{"formula": "Fe1 Ni3", "sg": "I4/mmm", "case": "at the lattice parameters of FePd3", "xc": "SevenNet-l3i5 (machine-learned potential)", "lowest optical phonon at the zone centre (negative if imaginary) [cm⁻¹]": 41.43}
{"formula": "P4 Ru1 Sn4", "sg": "P1", "xc": "MACE-MPA-0 (machine-learned potential)", "formation energy [eV per atom]": -0.14}
{"formula": "ZnCd2", "sg": "Fm-3m", "xc": "optB88-vdW", "bulk modulus [GPa]": 43}
{"formula": "Ba4 O12 Pb1 Zr3", "sg": "Im-3m", "case": "under uniaxial strain of +0.8% in the [111] direction", "xc": "AM05", "computed smallest direct gap [eV]": 2.444}
{"formula": "Co1 Mg1", "sg": "Pm-3m", "xc": "HISS", "computed band gap [eV]": 0.00}
{"formula": "BiAlO3", "sg": "R-3", "xc": "DFT-PBEsol", "computed smallest direct gap [eV]": 3.279}
{"formula": "Ti3Te5Se", "sg": "P31m", "xc": "r2SCAN+D3(BJ)", "formation energy [eV per atom]": -0.90}
{"formula": "Cs3AsO4", "sg": "P63", "xc": "hybrid DFT (HSE06)", "remark": "without LO-TO splitting", "highest zone-center phonon [cm⁻¹]": 806}
{"formula": "infinite-layer LaNiO2", "xc": "LDA+U", "remark": "doubtful", "lowest optical phonon at the zone centre (negative if imaginary) [cm⁻¹]": -37.89}
{"formula": "Al2 Au2 Se3 Te1", "sg": "C2", "xc": "rMGGAC", "electron effective mass [electron masses]": 0.26}
{"formula": "Al2 Ba3 O9 W1", "sg": "P-3m1", "xc": "DFT-PBEsol", "remark": "without LO-TO splitting", "highest zone-center phonon [cm⁻¹]": 770}
{"formula": "Cd3 S1 Te3 Zn1", "sg": "Cm", "xc": "hybrid DFT (HSE06)", "hole mass (harmonic mean over directions) [m_e]": 0.268, "shear modulus (Hill average) [GPa]": 17.73, "Young's modulus (Hill average) [GPa]": 47.11, "highest zone-centre vibration of the computed cell [cm⁻¹]": 269.4, "energy of mixing from Zn4STe3 and Cd4STe3 in the I-42m structure [meV/atom]": 3.742, "Poisson's ratio (Hill average)": 0.328}
{"formula": "Sn1 Zr3", "sg": "Cmcm", "xc": "DFT (r2SCAN)", "remark": "without LO-TO splitting", "highest zone-center phonon [cm⁻¹]": 205}
{"formula": "Bi2 Ca1 Zr1", "sg": "R-3m", "case": "under uniaxial strain of +1.2% in the [1-100] direction", "xc": "DFT (r2SCAN)", "density of states within about 0.2 eV of the Fermi level [states/eV per atom]": 0.216, "mean Fermi velocity [10⁵ m/s]": 5.503, "energy relative to the unstrained cell [meV/atom]": 0.799, "uniaxial stress, positive in tension [GPa]": 0.715}
{"formula": "Bi2 O6 S1", "sg": "Ccce", "xc": "PBEsol+D3(BJ)", "remark": "doubtful: it includes the strain energy of another functional's geometry", "formation energy [eV per atom]": -1.48}
{"formula": "YFe2Ge2", "sg": "I4/mmm", "xc": "rMS-RPBEl", "remark": "doubtful: it relaxed to a cell whose proportions differ from the given one's by over 8%", "volume [Å³ per atom]": 16.6}